Calculated properties

cubic HfZr3C4 in Pm-3m, #221 by DFT-r2SCAN -> Tc with μ* = 0.10 0.00 K, Tc with μ* = 0.16 0.00 K
HTB-iron(III) fluoride, T = 300 K by r2SCAN+U -> median MFP of heat-carrying phonons 7.3 nm, median phonon group velocity (heat-carrying modes) 2.5 km s⁻¹, median lifetime of heat-carrying phonons 2.8 ps
cubic Laves phase SrPd2 in Fd-3m, #227 by DFT-r2SCAN -> temperature coefficient of resistance (TCR) at 300 K 0.35 % per K, electrical resistivity at 77 K 3.7 micro-ohm cm, 8 nm wire resistivity at 300 K along the best of three axes 56 micro-ohm cm, current-weighted carrier mean free path ℓ (300 K) 23 nm, Drude relaxation time at 300 K 31 fs, electronic thermal conductivity κe at 300 K estimated using the Wiedemann-Franz law 39 W/m·K
triclinic Zn2FeWO6 in P1, #1 by r2SCAN+U and HSE06 (remark: signs depend on the cell's orientation) -> e31 -0.54 C/m², e32 -0.52 C/m², e33 1.20 C/m², e34 -0.22 C/m², e35 -0.01 C/m², e36 -0.12 C/m²